At the HSE06-D3(BJ)//r2SCAN+rVV10 level, the reaction Ta-O-H* + SiH3(NiPr2) → Ta-O-SiH3* + HNiPr2 (next cycle's ligand exchange; following O-H* + TaCl5 → O-TaCl4* + HCl and then O-TaCl4* + H2O → O-TaCl3(OH)* + HCl and then O-TaCl3(OH)* + H2O → O-TaCl2(OH)2* + HCl and then O-TaCl2(OH)2* + H2O → O-TaCl(OH)3* + HCl and then O-TaCl(OH)3* + H2O → O-Ta(OH)4* + HCl; the grafted Ta is bonded to one O and one OH of the surface) on α-cristobalite SiO2(101) surface with 4.9 single silanol groups/nm² (calculated in a cell of 1.63 square nanometers) shows a calculated band gap of the thin slab before the reaction step (surface states included) of 6.96 eV, a highest occupied level of the slab relative to the vacuum level before the reaction of -8.42 eV, a lowest unoccupied energy level of the starting slab with respect to vacuum of -1.46 eV, a calculated post-reaction bandgap of the thin slab with surface states included and any volatile product desorbed of 6.95 eV, a highest occupied level of the slab relative to the vacuum level after the reaction and removal of any gaseous product of -8.52 eV and an energy of the slab's lowest unoccupied state relative to the vacuum level after reaction and removal of any gas-phase product of -1.57 eV.
At the HSE06-D3(BJ)//r2SCAN+rVV10 level, the reaction O-TiCl3* + H2O → O-TiCl2(OH)* + HCl (co-reactant's ligand exchange; following O-H* + TiCl4 → O-TiCl3* + HCl; the grafted Ti is bonded to two O of the surface) on hydroxylated monoclinic-phase HfO2(-111) at 2.3 terminal plus 2.3 bridging OH per nm² (calculated in a cell of 1.31 square nanometers) shows a calculated band gap of the thin slab before the reaction step (surface states included) of 4.67 eV, a highest occupied level of the slab relative to the vacuum level before the reaction of -8.53 eV, a lowest unoccupied energy level of the starting slab with respect to vacuum of -3.86 eV, a calculated post-reaction bandgap of the thin slab with surface states included and any volatile product desorbed of 5.24 eV, a highest occupied level of the slab relative to the vacuum level after the reaction and removal of any gaseous product of -7.85 eV and an energy of the slab's lowest unoccupied state relative to the vacuum level after reaction and removal of any gas-phase product of -2.61 eV.
At the HSE06-D3(BJ)//r2SCAN+rVV10 level, the etch step F2(g) → F (on the site's neighbour Si) + F (on the site's own Si), with the surface's Si-Si parted (the first reaction of F2 near the Si-Si dimer bond of (*Si)2(*SiH)SiH; doped with As; As in place of a subsurface Si, two bonds from the site) on H-Si(100) surface (2×1, 1 H on each dimer atom) (computational cell spanning 1.18 nm² in the surface plane) (remark: a state is metallic, and so sensitive to the k-mesh; its electronic state is in doubt; its k-points omit Γ, so the gap may be too wide) shows a calculated initial thin-slab band gap including surface states of 0.00 eV.
At the HSE06-D3(BJ)//r2SCAN+rVV10 level, the reaction O-H* + Pt(MeCp)Me3 → O-Pt(MeCp)Me2* + CH4 (first ligand exchange) on hydroxylated α-Al2O3(0001), with 15.3 bridging OH per nm² (1.37 nm² cell) shows a calculated band gap of the thin slab before the reaction step (surface states included) of 5.60 eV, a highest occupied level of the slab relative to the vacuum level before the reaction of -6.36 eV, a lowest unoccupied energy level of the starting slab with respect to vacuum of -0.76 eV, a calculated post-reaction bandgap of the thin slab with surface states included and any volatile product desorbed of 4.13 eV, a highest occupied level of the slab relative to the vacuum level after the reaction and removal of any gaseous product of -5.78 eV and an energy of the slab's lowest unoccupied state relative to the vacuum level after reaction and removal of any gas-phase product of -1.65 eV.